Computed values

GGA-PBEsol predicts that AlZnNa (Pnma) has a formation energy of 0.03 eV/atom.
AMSET without the carriers' screening of phonons (r2SCAN's bands fitted to HSE06's, with spin-orbit coupling) gives NbGaI8 (C2/m) (temperature: 600, bands: hse06, carriers: holes, doping: 19) a mobility of holes at 600 K by AMSET of 1 cm²/(V s), a mobility of holes at 600 K by AMSET along the second-best axis of 1 cm²/(V s), a share of polar phonons in the pure crystal's scattering of holes at 600 K of 92 %, a rate at which polar phonons scatter holes in the pure crystal at 600 K of 343.3 per ps, a mobility with 10¹⁹ holes per cm³ at 600 K by AMSET of 1 cm²/(V s) and a conductivity with 10¹⁹ holes per cm³ at 600 K by AMSET of 1 S/cm.
r2SCAN, for the best-conducting or the mean polarisation predicts that Al3Y4Li (I4/mmm) (remark: above a zero of ε1 at 0.57 eV that is too damped to count) has an energy of the lowest plasmon for the best-conducting or the mean polarisation of 13.08 eV.
Slack's formula on r2SCAN's elastic constants gives Sn2Te5 (C2/m) a lattice thermal conductivity at 300 K by Slack's formula of 1.0 W/(m K).
r2SCAN+rVV10 gives Pt7Rh2 (C2/m) a magnetic moment of 0.49 μB/atom.
r²SCAN predicts that the (116) surface plane of Cu2Ni5Ta (I4/mmm) (no spin) has a work function of 4.76 eV.
r²SCAN predicts that the (10-12) surface of Hf2SnP (P63/mmc) has a surface energy of 1.40 J/m2.
HSE gives CeBa6O8 (Fm-3m) a theoretical least direct gap of 4.22 eV and a theoretical band gap with spin-orbit coupling of 4.06 eV.